When an unsupported 6-cation-layer HfO2 (-111) slab cleaved from the monoclinic P21/c phase (clean film with 2 Y on the Hf sublattice and 1 O vacancy per cell (A = 44 Å²), Y in the second-outermost cation layer) is calculated with PBEsol on r2SCAN+rVV10 geometries (remark: the same calculation in r2SCAN+rVV10 missed its lab check; includes a move of the O vacancy to the surface), the segregation energy relative to the middle of the film (negative = favorable) is -0.505 eV per Y.